- cubic BaPO3 (space group Fm-3m): QSGW calculated minimum direct band gap 3.739 eV
- tetragonal WCaO4, (001) in-plane biaxial strain of +1.5%, no out-of-plane cell relaxation: v2-sregTM calculated minimum direct band gap 4.343 eV
- rhombohedral InCdAsS (space group R3m): B3PW91 calculated minimum direct band gap 1.068 eV
- rhombohedral KNbO3 (space group R3m), +1.5% uniaxial strain along [11-20]: BLYP calculated minimum direct band gap 2.994 eV
- cubic CuBC4N4 (space group P-43m), -2.4% (001) biaxial strain: GW (G0W0 from r2SCAN) calculated minimum direct band gap 5.227 eV
- PbTiF6 (space group Fm-3m), -3% uniaxial strain along [001]: DFT-PBEsol calculated minimum direct band gap 3.715 eV
- triclinic TlPS2Se2 (space group P1), fixed InPS2Se2 cell: DFT-HSE06 calculated minimum direct band gap 2.104 eV
- rhombohedral Ba4N2HCl (space group R-3m), fixed Sr4N2HCl cell: DFT-PBEsol calculated minimum direct band gap 0.379 eV